First-principles data

Crystal & Space group & Theory & Result \\
\hline
SrCa2SnTe4 & P2/m & r²SCAN+rVV10 & bulk modulus 41 GPa \\
tetragonal SmScSi & I4/mmm & r2SCAN meta-GGA & Drude plasma frequency 2.19 eV; Fermi velocity vF (rms) 2.92 ×10⁵ m/s; ρ0 × λ 32.3 ×10⁻¹⁶ Ω m²; minimum unscreened plasma frequency 1.57 eV; maximum plasma frequency 2.45 eV; best-axis ρλ 25.9 ×10⁻¹⁶ Ω m² \\
rhombohedral indium metal & R-3m & r2SCAN meta-GGA & mean atoms-in-molecules (AIM) charge on In 0.00 e \\
tetragonal Ti4TaZn5 & P4/mmm & r2SCAN meta-GGA & occupation n_3d per Ti atom 3.2; DOS-weighted average of E − EF over occupied Ti 3d states -1.47 eV; occupation n_5d per Ta atom 4.5; DOS-weighted average of E − EF over occupied Ta 5d states -2.09 eV; occupation n_3d per Zn atom 9.9; DOS-weighted average of E − EF over occupied Zn 3d states -7.26 eV \\
tetragonal Cr2Pt9Ge & P4/mmm & r2SCAN meta-GGA & occupation n_4p per Ge atom 2.6; DOS-weighted average of E − EF over occupied Ge 4p states -5.45 eV \\
rhombohedral SrPd12P6 & R-3m & r2SCAN meta-GGA & density of states at the Fermi level 0.58 per eV per atom \\
orthorhombic lanthanum indium oxide & Pnma & r2SCAN meta-GGA & K/G 2.53; longitudinal speed of sound 5.84 km/s; transverse sound velocity 2.97 km/s; vm 3.33 km/s; Debye temperature (ΘD) 411 K; κph,min 1.1 W/m-K \\
ZrCo2SiC & Cmcm & r2SCAN meta-GGA & density of states at the Fermi level 0.29 per eV per atom \\
tetragonal CaLa4Zn5 & P4/mmm & r2SCAN meta-GGA & occupation n_5d per La atom 2.7; DOS-weighted average of E − EF over occupied La 5d states -1.56 eV; occupation n_4f per La atom 0.2; DOS-weighted average of E − EF over occupied La 4f states -0.94 eV; occupation n_3d per Zn atom 10; DOS-weighted average of E − EF over occupied Zn 3d states -7.19 eV \\
tetragonal Ru2ZnGa2 & P4/mbm & r2SCAN meta-GGA & 450 nm reflectance 42 %; 550 nm reflectance 44 %; 633 nm reflectance 51 %; 650 nm reflectance 52 % \\
monoclinic Y2Ru2Ga2C & C2/m & r2SCAN meta-GGA & nearest-neighbour Ru–C distance 1.85 angstrom; nearest-neighbour Ru–Ga distance 2.46 angstrom; nearest-neighbour Y–C distance 2.66 angstrom \\
monoclinic Hf2TaC2 & C2/c & r2SCAN meta-GGA & density of states at the Fermi level with spin-orbit coupling 0.32 per eV per atom; cohesive energy Ec including the spin-orbit interaction 7.78 eV/atom \\
Ca8SnGe2 & C2/m & r2SCAN meta-GGA & total spin moment (SOC included) 1.33 μB per formula unit \\
cubic Ni6PdO8 & Fm-3m & r²SCAN+U & cell volume per atom 9.8 Å^3/atom \\
orthorhombic HfTiN2Br2 & Pmm2 & r²SCAN+rVV10 shifted to the HSE06 gap & theoretical absorption threshold measured from the band-gap energy 0.00 eV; direct absorption edge (α = 10 μm⁻¹) 3.31 eV; ideal solar conversion efficiency of a 0.5 micron thick PV cell without phonon-assisted absorption 21.3 % \\
tetragonal FeNiIr2 & I4/mmm & r2SCAN meta-GGA & absorption cross section per unit volume of a small sphere in water from 400 to 700 nm 8.4 μm²/μm³; absorption cross section per unit volume of a small sphere in water from 700 to 1350 nm 2.3 μm²/μm³ \\
tetragonal Hf4AlAs & I422 & r2SCAN meta-GGA & nearest-neighbour Al–As distance 2.62 angstrom; nearest-neighbour Hf–Al distance 2.84 angstrom \\
tetragonal BaMgSb2 & P4/nmm & r²SCAN+rVV10 & visible light transmission (VLT) through a 10 nm film 64 %; hyperbolic window width 1.29 eV; average interband ε₂ between 800 and 2500 nm 4.7 \\
Ca3V2Si4O14 & C2/c & r²SCAN+U shifted to the HSE06 gap & direct absorption edge (α = 1 μm⁻¹) 4.69 eV; theoretical absorption threshold measured from the band-gap energy 1.54 eV; direct absorption edge (α = 10 μm⁻¹) 5.30 eV; α_dir(589 nm) 0.00 per μm; ideal solar conversion efficiency of a 0.5 micron thick PV cell without phonon-assisted absorption 0.7 % \\
orthorhombic ZnInRhO4 & Imma & r2SCAN meta-GGA & occupation n_4d per Rh atom 7.3; mean energy of the filled rhodium 4d states measured from the valence band edge -2.15 eV; occupation n_2p per O atom 5.0; mean energy of the filled oxygen 2p states measured from the valence band edge -4.13 eV \\
rhombohedral CsK2TlBr6 & R3 & r²SCAN+rVV10 & mean atoms-in-molecules (AIM) charge on Cs 0.85 e; mean atoms-in-molecules (AIM) charge on K 0.85 e; mean atoms-in-molecules (AIM) charge on Tl 1.19 e; mean atoms-in-molecules (AIM) charge on Br -0.62 e \\
monoclinic LaAm2N3 & C2/m & r2SCAN meta-GGA & magnetic moment on the lanthanum atom 0.08 μB \\
triclinic SrFe(CO3)2 & P-1 & r²SCAN+U & bulk modulus 90 GPa \\
EuGe2-type calcium disilicide & - & r2SCAN meta-GGA & bulk modulus 65 GPa \\